Computed values

When the vacancy–La complex (v_{O}–La_{Hf}) in baddeleyite-type hafnium(IV) oxide is calculated with PBE0, the binding energy (positive if they attract) (La_Hf(0) + v_O(+2) → La_Hf–v_O(+2)) is 0.71 eV, the binding energy (positive if they attract) (La_Hf(-1) + v_O(+2) → La_Hf–v_O(+1)) is 1.28 eV, the binding energy (positive if they attract) (La_Hf(-1) + v_O(+1) → La_Hf–v_O(0)) is 0.97 eV, the binding energy (positive if they attract) (La_Hf(-1) + v_O(0) → La_Hf–v_O(-1)) is 0.40 eV and the binding energy (positive if they attract) (La_Hf(-1) + v_O(-1) → La_Hf–v_O(-2)) is 0.23 eV.